DFT (r2SCAN) predicts that CuAl4 in No. 87 has a L* of 90, a CIELAB a* (+ red, − green) of 0.00, a b* coordinate in CIELAB colour space of -4 and a C*_ab of 4. r2SCAN+rVV10 predicts that Li3Ba2MgBi4 in P-4m2 has a L* of 64, a CIELAB a* (+ red, − green) of -4, a b* coordinate in CIELAB colour space of -10 and a C*_ab of 11. DFT (r2SCAN) gives Pd4GaBi in Pmna a L* of 80, a CIELAB a* (+ red, − green) of 0.00, a b* coordinate in CIELAB colour space of 3 and a C*_ab of 3. DFT (r2SCAN) predicts that ScCu2Si2 in I4/mmm has a L* of 77, a CIELAB a* (+ red, − green) of 1, a b* coordinate in CIELAB colour space of 2 and a C*_ab of 2. DFT (r2SCAN) predicts that LaYAg2As4 in P4mm has a L* of 71, a CIELAB a* (+ red, − green) of 1, a b* coordinate in CIELAB colour space of 2 and a C*_ab of 2. DFT (r2SCAN) gives Mg4RhBi in C2/c a L* of 76, a CIELAB a* (+ red, − green) of 2, a b* coordinate in CIELAB colour space of -3 and a C*_ab of 4. DFT (r2SCAN) predicts that La7Ni3 in No. 186 has a L* of 84, a CIELAB a* (+ red, − green) of -2, a b* coordinate in CIELAB colour space of 5 and a C*_ab of 6. DFT (r2SCAN) gives Sc3Ru2Si4 in No. 12 a L* of 74, a CIELAB a* (+ red, − green) of -1, a b* coordinate in CIELAB colour space of 0.00 and a C*_ab of 1.